DFT results

HSE06 gives Ba3Sr6La6Al6Re4O35 (space group Immm) a calculated min. direct gap of 2.45 eV, a density ρ of 7.03 g/cm3 and an energy above the convex hull of competing phases of 51 meV/atom.
r2SCAN predicts that tetragonal Ba2WPN5 (space group P4/nmm) has a formation energy from the elements of -0.67 eV per atom.
r2SCAN predicts that monoclinic MnInO3 (space group Cc) has a total magnetic moment per atom of 0.80 μB per atom.
r2SCAN predicts that Nb2V4CrMnSiB4 (space group P4/mcc) has a formation energy from the elements of -0.67 eV per atom.
r²SCAN+DMFT at 600 K with a fixed double counting, paramagnetic gives hexagonal ScMnC2 (space group P6_3/mmc) (double counting: fixed, bands: r2scan, kelvin: 600) a paramagnetic DMFT band gap of 0.0 eV and a maximum root-mean-square z component of the instantaneous local moment in DMFT of 2.28 Bohr magnetons.
r2SCAN predicts that the (30-31) surface of ScNi5 (space group P6/mmm) has a work function Φ of 4.18 eV.
r2SCAN gives the (100) surface plane of orthorhombic SmGdCrNiSi4 (space group Pmmn) a work function Φ of 4.15 eV.
r²SCAN+rVV10 predicts that orthorhombic Ag12GaI4 (space group C222) (NSP calculation) has a density ρ of 7.72 g/cm3, an E_coh of 2.78 eV per atom and a Fermi-level density of states of 0.203 per eV per atom.